DFT results

## lanthanum titanium oxide La2TiO5 (Pnma)
GGA-PBE results
hole mass (harmonic mean over directions): 2.300 m_e